Computed values

SbAs3Te6 (P21/m) by r²SCAN+rVV10 -> mass density 5.90 g/cm^3, E_compound − E_competing phases 31 meV atom⁻¹, atomization energy per atom 2.71 eV/atom
CuMgO2 (C2/m) by r²SCAN+rVV10 -> bulk modulus B 158 GPa
triclinic niobium trisulfide by r²SCAN+rVV10 -> mass density 4.09 g/cm^3, E_compound − E_competing phases 21 meV atom⁻¹, atomization energy per atom 4.95 eV/atom [experiment: density = 4.143 g/cm³ (distorted ZrSe3 type)]
MgZnSeS (11-20) surface (P3m1) by r2SCAN -> adsorption energy of the undissociated H2 molecule with the r²SCAN meta-GGA -0.14 eV
SnIrSe (010) surface (P21/c) by r2SCAN -> γ_surf 1.18 J m-2
CuIn24As7Te24 (P1) by r²SCAN+rVV10 -> modulus of rigidity (G) 16 GPa, E-modulus 41 GPa
RbNdS2 (R-3m) by r2SCAN -> formation energy from the elements -2.12 eV/atom
Ho5CoBi2 (Pnma) by r²SCAN+rVV10 -> modulus of rigidity (G) 33 GPa, E-modulus 84 GPa